First-principles data

monoclinic Ga2O3, C incorporated on the Ga sublattice (CGa), 4i site, CN = 4 (O), mean d = 1.85 Å
functional: HSE06 + a hydrogenic model with r²SCAN's band mass
remark: the host's gap may be too narrow; this method missed its lab check
transition level ε(0/+) measured from the VBM: 4.19 eV
donor ionization energy (0/+): 0.03 eV

3C-SiC [F-43m], Cd on C's site
functional: r²SCAN with HSE06 band edges
remark: a lower state may be missing; an unsure finite-size correction
transition level ε(2+/3+) measured from the VBM: 1.15 eV
transition level ε(2+/3+) measured down from the CBM: 1.08 eV

Mo on Te's site beside a vacancy of Te in the same plane in free-standing monolayer 2H-MoTe2
functional: dielectric-dependent range-separated hybrid r²SCAN
remark: the same atoms are lower as another defect; such values missed their lab check
transition level ε(0/+) measured from the VBM: 0.44 eV
donor ionization energy (0/+): 1.47 eV
defect level ε(+1/0) with respect to the vacuum level: -4.96 eV
acceptor ionization energy (−/0): 1.07 eV
transition level ε(−/0) measured down from the CBM: 0.84 eV
defect level ε(0/-1) with respect to the vacuum level: -4.33 eV

H_ad–Hf_W complex, free-standing 2H-phase WS2 single layer
functional: dielectric-dependent range-separated hybrid r²SCAN
remark: depends on the cell's size; the same atoms are lower as another defect; such values missed their lab check
transition level ε(0/+) measured from the VBM: 0.17 eV
donor ionization energy (0/+): 2.75 eV
defect level ε(+1/0) with respect to the vacuum level: -6.26 eV

interstitial Co solute atom in hydrogenated amorphous silicon carbonitride SiCN:H (39% H), cell average, taking the minimum-energy configuration from each cell
functional: HSE06 on r²SCAN geometries
remark: not checked against measurements; the glass is a bond-switching model
transition level ε(0/+) measured from the VBM: 2.40 eV

Al7BN8 [Cm, no. 8], Mg incorporated on the Al sublattice (MgAl), ordered compound, not a random alloy, Wyckoff site 4b, 4 × N at d_avg = 1.90 Å
functional: HSE
remark: the host's gap may be too narrow; not checked against measurements
transition level ε(+/2+) measured from the VBM: 1.07 eV
transition level ε(+/2+) measured down from the CBM: 3.99 eV
transition level ε(−/+) measured from the VBM: 1.14 eV
transition level ε(−/+) measured down from the CBM: 3.92 eV

alpha-quartz SiO2 [P3221], F on O's site, net spin 1 μB at charge 0 and 0 μB at charge -1, in a metastable form at charge 0
functional: r²SCAN
remark: one charge is never the lowest (negative U); it has rearranged away from the named sites; this method missed its lab check
acceptor ionization energy (−/0): 3.84 eV
transition level ε(−/0) measured down from the CBM: 2.76 eV

monoclinic ZrO2 [P21/c], interstitial H, net spin 0 μB at charge +1 and 1 μB at charge 0
functional: HISS
remark: one charge is never the lowest (negative U); this method missed its lab check
transition level ε(0/+) measured from the VBM: 5.77 eV
donor ionization energy (0/+): 0.37 eV

Cl on Se's site in free-standing monolayer 2H-WSe2
functional: dielectric-dependent range-separated hybrid r²SCAN
remark: such values missed their lab check
transition level ε(0/+) measured from the VBM: 1.60 eV
donor ionization energy (0/+): 0.98 eV
defect level ε(+1/0) with respect to the vacuum level: -4.17 eV
acceptor ionization energy (−/0): 2.28 eV
transition level ε(−/0) measured down from the CBM: 0.30 eV
defect level ε(0/-1) with respect to the vacuum level: -3.49 eV

B4C [Cm, no. 8], interstitial Mo atom (Mo_i)
functional: r²SCAN with HSE06 band edges
remark: a lower state may be missing; less sure for a partly filled d or f shell; a charge may not be stable; the host's gap may be too narrow
transition level ε(0/+) measured from the VBM: 1.56 eV
donor ionization energy (0/+): 2.24 eV

Na on B's site in free-standing monolayer h-BN
functional: dielectric-dependent range-separated hybrid r²SCAN
remark: such values missed their lab check
transition level ε(0/+) measured from the VBM: 1.29 eV
defect level ε(+1/0) with respect to the vacuum level: -6.55 eV
acceptor ionization energy (−/0): 4.59 eV
defect level ε(0/-1) with respect to the vacuum level: -3.25 eV
transition level ε(2−/−) measured from the VBM: 6.76 eV
defect level ε(-1/-2) with respect to the vacuum level: -1.08 eV

monoclinic HfO2 [P21/c, no. 14], Te incorporated on the O sublattice (TeO), 3-coordinate O site, mean O–Hf bond length 2.08 Å, spin-only moments 0 μB (charge 0) and 1 μB (charge -1)
functional: HSE
acceptor ionization energy (−/0): 5.38 eV
transition level ε(−/0) measured down from the CBM: 0.34 eV